Simulation summary

Task: estimate the DFT-PBE result for aluminate sodalite Ca₄Al₆O₁₂S.
Answer: ν_VRH 0.345, longitudinal acoustic velocity (polycrystalline average) 7.344 km s⁻¹, vt (polycrystal) 3.575 km s⁻¹ and Debye temperature from elastic wave velocities 471.1 K

Task: estimate the DFT-PBEsol result for rock-salt MgSe in Fm-3m, cubic.
Answer: ν_VRH 0.223, longitudinal acoustic velocity (polycrystalline average) 5.425 km s⁻¹, vt (polycrystal) 3.240 km s⁻¹ and Debye temperature from elastic wave velocities 391.9 K